{"compound": "monoclinic hafnium oxide", "system": "complex formed by La at the Hf position and a H interstitial (La_{Hf}–Hᵢ), net spin 1 μB at charge -1 and 0 μB at charge -2, in a metastable form at charge -1", "method": "DD-r²SCAN", "remark": "one charge is never the lowest (negative U); the host also self-traps holes; such values missed their lab check", "vertical emission energy if radiative (hole capture at charge -2) [eV]": 1.33, "vertical photoionization energy (hole release from charge -1) [eV]": 5.12}